First-principles data

* GaCuTeS (space group Cc): r2SCAN+SOC valence split off energy 0.22 eV, valence spin splitting 16 meV, valence spin splitting coefficient α 0.62 eV Å, conduction spin splitting 15 meV, conduction spin splitting coefficient α 0.75 eV Å